According to HSE06 on r2SCAN geometries, an In atom (bonded to 5 O at 2.03 to 2.56 Å) in a-In–Ga–Zn–O with cation ratio In:Ga:Zn = 3:1:1 (quenched, defect-free, sample ID 2) (remark: such values missed their lab check, which had only other elements; a learned potential made the glass) has an indium-115 quadrupolar coupling C_Q of -286 MHz. At the HSE06 on r2SCAN geometries level, an In atom (bonded to 6 O; to 5 O without the defect; 3.93 Å from the defect) at interstitial H (charge -1; as H on metal; nearest metals Ga at 1.6 Å, In at 2.1 Å, In at 2.7 Å, Zn at 3.3 Å and In at 3.4 Å) in amorphous InGaZnO₄ (a-InGaZnO₄) (remark: such values missed their lab check, which had only other elements; a learned potential made the glass; usually not the lowest form at this charge; the sign means little, as η is near 1) shows an indium-115 quadrupolar coupling C_Q of -242 MHz. At the r2SCAN with semicore states level, an In atom (bonded to 5 O at 2.05 to 2.47 Å) in a-In–Ga–Zn–O with cation ratio In:Ga:Zn = 4:1:1 (quenched, defect-free, sample ID 3) (remark: such values missed their lab check, which had only other elements; a learned potential made the glass) shows an indium-115 quadrupolar coupling C_Q of -274 MHz. At the r2SCAN level, an In atom (bonded to 5 O; 3.72 Å from the defect) at an O vacancy holding one H (charge -1; as H on metal; the missing O was bonded to 3 In; nearest metals In at 1.4 Å, In at 2.1 Å, In at 2.3 Å, Zn at 2.9 Å and Zn at 3.3 Å) in a-In–Ga–Zn–O with cation ratio In:Ga:Zn = 4:2:3 (remark: such values missed their lab check, which had only other elements; a learned potential made the glass; it may ionize in a larger cell; metals trap two of the electrons, and in HSE06 such forms are almost never as stable as charge +1) shows an indium-115 quadrupolar coupling C_Q of 151 MHz and an EFG asymmetry parameter η of 0.39. At the LAK on r2SCAN geometries level, an In atom (bonded to 5 O; 2.82 Å from the defect) at an O vacancy holding one H (charge -1; as H on metal; the missing O was bonded to 3 In; nearest metals In at 1.4 Å, In at 1.9 Å, In at 2.3 Å, In at 3.1 Å and In at 3.8 Å) in amorphous In₂O₃ (a-In₂O₃) (remark: such values missed their lab check, which had only other elements; a learned potential made the glass; metals trap two of the electrons, and in HSE06 such forms are almost never as stable as charge +1) shows an indium-115 quadrupolar coupling C_Q of 255 MHz. According to LAK on r2SCAN geometries, an In atom (bonded to 5 O at 2.04 to 2.21 Å) in a-In–Ga–Zn–O with cation ratio In:Ga:Zn = 2:1:1 (quenched, defect-free, sample ID 4) (remark: such values missed their lab check, which had only other elements; a learned potential made the glass) has an indium-115 quadrupolar coupling C_Q of 240 MHz. At the HSE06 on r2SCAN geometries level, an In atom (bonded to 6 O at 2.07 to 2.60 Å) in In-Ga-O in the amorphous phase (In:Ga at. ratio 3:1) (quenched, defect-free, sample ID 3) (remark: such values missed their lab check, which had only other elements; a learned potential made the glass) shows an indium-115 quadrupolar coupling C_Q of 244 MHz. According to LAK on r2SCAN geometries, an In atom (bonded to 6 O; to 7 O without the defect; 2.60 Å from the defect) at interstitial H (charge +1; as a hydroxyl; nearest metals In at 2.5 Å, In at 2.6 Å, In at 2.7 Å, In at 2.9 Å and In at 3.1 Å) in a-In–Ga–Zn–O with cation ratio In:Ga:Zn = 10:1:1 (remark: such values missed their lab check, which had only other elements; a learned potential made the glass; includes a lasting rearrangement of the glass) has an indium-115 quadrupolar coupling C_Q of 135 MHz.